First-principles data

| Crystal | Symmetry | System | Theory | Computed VBM–CBM gap [eV] | expt. |
|---|---|---|---|---|---|
| GeSe2 | Fdd2, #43 | - | GLLB-SC | 2.80 | GeSe2 (amorphous): optical gap = 2.2 eV (optical absorption) |
| intermetallic ZrPd2Cu | - | (100) thin film, thickness ≈ 8 Å, indexed as {110} in the underlying tetragonal cell, Au substituted for the outermost Cu | HSE06 | 0.00 | - |
| Y6NiBr10 | P-1 | (010) surface, 8.1 Å film | HISS | 1.31 | - |
| ordered Mg0.4Cd0.2Zn0.4S(100) | I-4m2, #119 | d_slab = 7.8 Å | HSE06 | 3.40 | - |